Computed values

## Ni3Al [Pm-3m], N trapped at a vacancy of Ni
RPBE on rescaled r2SCAN geometries results
remark: not checked against measurements; run without spin, though r2SCAN would give the crystal moments
log₁₀ c_v for 50% N trapping at 100 °C (c_v in vacancies per host atom): -5.9
log₁₀ c_v for 50% N trapping at 400 °C (c_v in vacancies per host atom): -3.7
log₁₀ c_v for 50% N trapping at 800 °C (c_v in vacancies per host atom): -2.7